Computed values

With HISS, we obtain for Si-site Mg neighboring Si-site Be in 4H-SiC (on the hexagonal site of Si and the hexagonal site of Si, net spin 1 μB at charge -1 and 0 μB at charge -2, in a metastable form at charge -2) (remark: the spin is unsure; such values missed their lab check) a vertical emission energy if radiative (electron capture at charge -1) of 1.78 eV, a vertical photoionization energy (electron release from charge -2) of 2.74 eV, a vertical emission energy if radiative (hole capture at charge -2) of 0.94 eV and a vertical photoionization energy (hole release from charge -1) of 1.90 eV.
Calculations on an Ta atom dissolved interstitially in amorphous Mo2C (relaxed from the largest voids, mean over sites) with PBEsol on r2SCAN geometries (remark: not checked against measurements; a learned potential made the glass) yield a solution energy (against bulk Ta) of 0.76 eV.
With r2SCAN meta-GGA, we obtain for H in an interstitial position in hexagonal Ti5Si3 (space group P63/mcm) (under 1 bar of H2, if no compound forms) (remark: not checked against measurements; beyond the dilute limit, so only a formal value) a log10 of the solubility in H atoms per host atom (100 °C) of 4.8, a log10 of the solubility in H atoms per host atom (400 °C) of 0.8 and a log10 of the solubility in H atoms per host atom (800 °C) of -0.9.
With harmonic transition-state theory on r2SCAN+rVV10//rev-vdW-DF2, we obtain for the reaction Ti(CH3CH(CH3)O)* + H* → Ti* + CH3CH(CH3)OH* on Si/Ti-terminated C54-TiSi2(131) (axes a < b < c) (remark: the same calculation in rev-vdW-DF2 missed its lab check on barriers; the saddle is only one stage's, and another may be higher; DFT didn't follow the whole path) a log10 of the forward rate constant in s⁻¹ (200 °C, per site at unit coverages) of -13.4, a log10 of the forward rate constant in s⁻¹ (300 °C, per site at unit coverages) of -8.7, a log10 of the forward rate constant in s⁻¹ (400 °C, per site at unit coverages) of -5.4 and a log10 of the backward rate constant in s⁻¹ (300 °C, per site at unit coverages) of 3.5.
With r2SCAN+rVV10, we obtain for an isolated Ir adatom at the A-type step (square microfacet) of Hf(0001) (remark: this method missed its lab check on barriers; the program warned about an electronic state; the slab's magnetism may be an artefact) a barrier for descending the step by a hop, from its upper edge of 0.831 eV and a barrier for descending the step by exchange, from its upper edge of 0.677 eV.
Calculations on an F atom (bonded to Ge of the surface; one of 2 alike) of reacted F2 (split into 2 × F (on Ge)) on germanium (100) surface (2×1) whose dimers each carry one hydrogen atom and one OH group, with all the groups on the same side of the row (coverage 0.78 per nm²) with PBEsol ΔSCF on r2SCAN+rVV10 geometries (remark: other products may be lower) yield a core-level F 1s binding energy (from the vacuum level of the adsorbate-free surface, calibrated to one measured line) of 689.10 eV.
Calculations on F diffusion along the coincidence interface of Ir(111) with Si-terminated 3C-SiC(111) (matched at 4:3 surface cells, rotated by 30°, SiC strained by 1.9% and 1.9%) with DFT (PBEsol) (remark: the same calculation in r2SCAN missed its lab check; an idealized interface) yield an energy of the substitutional F above the most stable state of F there of 0.00 eV, an energy of the pair of substitutional F and a vacancy on Ir sites above the most stable state of F there of 0.28 eV and an energy of the interstitial F above the most stable state of F there of 1.34 eV.
Calculations on the gas-phase oxidative addition Ir(hfac)(CO)2 + N2H4 → Ir(hfac)(NH2)2(CO)2 (hfac: hexafluoroacetylacetonate) with ωB97X-D3(BJ) yield a N-N distance (broken bond, in the product) of 2.92 Å, a N-N Mayer bond order (broken bond, in the product) of 0.00, a Ir-N distance (shorter new bond in the product) of 2.02 Å, a Ir-N Mayer bond order (shorter new bond in the product) of 0.89, a Ir-N distance (longer new bond in the product) of 2.03 Å and a Ir-N Mayer bond order (longer new bond in the product) of 1.01.
Calculations on an O atom (bonded to H and C, and to Hf of the surface) of intact adsorbed MeOH on hydroxyl-covered m-HfO2(-111) with terminal OH at 2.3/nm², bridging OH at 2.3/nm² and H2O at 2.3/nm² (coverage 0.76 per nm²) with PBEsol ΔSCF on r2SCAN+rVV10 geometries (remark: not checked against measurements) yield a core-level O 1s binding-energy shift (relative to O bonded to H and C in gaseous MeOH) of -0.54 eV.
With r2SCAN+rVV10, we obtain for the band of the rock of CH3 bonded to O (6 modes per cell) at the reacting site after the step O-H* + Si(nPr)(OMe)3 → O-Si(OMe)3* + C3H8 on amorphous SiO2 with 4.1 OH/nm² (1.5 nm² cell) (remark: not checked against measurements; one small patch, and a learned potential made the glass; the product may have lower forms) an infrared intensity (per cell, field normal to the surface) of 30 km/mol.
With RPBE//r2SCAN+rVV10, we obtain for the reaction CH3* + H* → CH4(g) (recombinative desorption) at two top atoms that face each other across a trough (In-CH3 and Sb-H) on otherwise uncovered (110) surface of InSb (1.80 nm² cell) (remark: r2SCAN+rVV10 missed its lab check on barriers) an activation barrier of 0.92 eV and a reverse barrier (from the adsorbed products) of 2.20 eV.
Calculations on S-doped InN (P63mc, 1.39% of N sites substituted, 4.5×10²⁰ cm⁻³) (periodic array of neutral dopants, at the undoped r2SCAN lattice, no spin-orbit coupling) with TASK on r2SCAN geometries (remark: not checked against measurements) yield a dopant scattering potential for electrons (rms matrix element times cell volume, between states 0.37 Å⁻¹ apart and 0.90 eV from the band edge) of 36 eV Å³.